compound & system & functional & remark & outward kinetic energy left to the Al once it has escaped (estimated after a recoil of 19.8 eV) [eV] & outward kinetic energy left to the Al once it has escaped (estimated after a recoil of 22.51 eV) [eV] \\
\hline
bare α-Al2O3(1-102) & recoil ejection of Al from the surface, aluminum at a depth of 0.41 Å from the slab's highest atom, attached through 5 Al–O bonds, recoiling perpendicularly outward, 0 K, 1.22 nm² cell & r2SCAN molecular dynamics & not checked against measurements & 0.34 & 4.00 \\